formula, space group, system, method, remark, result
Ca4GeSi, R-3m, -, HSE06 + SOC, -, "σ/τ (undoped, 600 K) 0.0022 ×10¹⁸ per Ω m s; σ/τ (undoped, 900 K) 0.089 ×10¹⁸ per Ω m s"
Mn2VO3(PO4), "Cm, #8", -, r2SCAN+U, -, rms vibrational amplitude of manganese along a single axis at T = 0 K 0.045 Å; rms vibrational amplitude of vanadium along a single axis at T = 0 K 0.039 Å; rms vibrational amplitude of phosphorus along a single axis at T = 0 K 0.041 Å; rms vibrational amplitude of oxygen along a single axis at T = 0 K 0.061 Å
calcium zinc silicide CaZnSi, "P63/mmc, #194", hole carriers, HSE06 + SOC, -, thermopower at 900 K for a doping level of 1e+20 cm⁻³ 7 μV K⁻¹
intermetallic WNiRh6, "C2/m, #12", -, r2SCAN + SOC, -, nickel orbital moment m_orb for the [1 0 −0.28] spin direction 0.058 μB; μ_orb of Ni (spins ∥ b) 0.049 μB
Sb(0001)/B-terminated aluminium diboride-type ZrB2(0001) stack, -, -, r2SCAN+rVV10, -, work of adhesion (lesser of the work of separation and twice the metal surface energy) 0.44 J m-2
rubidium copper iron selenide Rb2CuFeSe4, "Fddd, #70", -, r2SCAN + SOC, -, local orbital moment on Se for spin quantisation along the a axis 0.020 μB; μ_orb of Fe (spins ∥ b) 0.070 μB; μ_orb of Se (spins ∥ b) 0.013 μB
intermetallic BaCa2Cu, "P4/mmm, #123", -, r²SCAN, -, magnetic moment per atom 0.00 μ_B/atom
Fm-3m Xe(111) covered by P63/mmc SrAgP(0001), -, -, r2SCAN+rVV10, -, dipole-induced potential shift at the interface 0.92 eV
Sr2CrO4, Cmce, -, r2SCAN+U, -, Cr–O nearest-neighbor distance 1.87 Å; Sr–O nearest-neighbor distance 2.50 Å
calcium titanium nitride Ca4TiN4, "P-1, #2", -, r2SCAN + SOC, -, "σ/τ (undoped, 900 K) 4.9e-05 ×10¹⁸ per Ω m s"
tetragonal double perovskite strontium zinc tungstate, -, hole carriers, HSE06 + SOC, -, thermopower at 300 K for a doping level of 1e+18 cm⁻³ 674 μV K⁻¹; thermopower at 300 K for a doping level of 1e+19 cm⁻³ 476 μV K⁻¹; thermopower at 300 K for a doping level of 1e+20 cm⁻³ 288 μV K⁻¹; thermopower at 300 K for a doping level of 1e+21 cm⁻³ 136 μV K⁻¹
tantalum gold carbide Ta2AuC, "R-3m, #166", -, r²SCAN, -, modulus of the gold nuclear quadrupole coupling e²Qq/h 480 MHz; highest-frequency Au NQR line 240 MHz; main component Vzz of the EFG tensor at C 0.08 ×10²¹ V/m²
francium manganese sulfide Fr2Mn3S4, "Ibam, #72", -, r²SCAN, -, antiferromagnetic-to-paramagnetic transition temperature 163 K; magnetic transition temperature (MFA) 989 K
zinc gold fluoride ZnAu2F8, "P21/c, #14", "gold interstitial (Au_i), under the most favorable growth conditions for the defect", r2SCAN with HSE06 band edges, further charges may be stable, formation energy at the VBM for charge state +2 -0.98 eV; formation energy at the VBM for charge state +1 -0.18 eV
thallium silver mercury chloride TlAgHgCl5, "C2/c, #15", -, r2SCAN+rVV10, -, main component Vzz of the EFG tensor at Ag -7.67 ×10²¹ V/m²; electric field gradient asymmetry η at the silver nucleus 0.65; main component Vzz of the EFG tensor at Hg 22.4 ×10²¹ V/m²; electric field gradient asymmetry η at the mercury nucleus 0.16
Mn1.5Ca0.5SiO4, Pnma, random alloy, r2SCAN+U, -, enthalpy of mixing 8.0 meV per atom; ΔH_mix/[x(1 − x)] 0.148 eV per shared site; net spin magnetic moment per atom 0.00 μ_B/atom; volume expansion relative to Vegard's rule -0.1 %